Simulation summary

Q: What does HISS give for near-interface V_Si in a SiO$_2$/Si$_{0.75}$Ge$_{0.25}$(110) stack (Si$_{0.75}$Ge$_{0.25}$ strained to Si) (d$_{int}$ = 4.7 Å in Si$_{0.75}$Ge$_{0.25}$ (interface #1), 1NN shell: 1 Ge, 3 Si) (remark: one site in one model; the same calculation in HSE06 missed its lab check)?
A: The 0/-1 CTL relative to the Si$_{0.75}$Ge$_{0.25}$ VBM is 0.85 eV.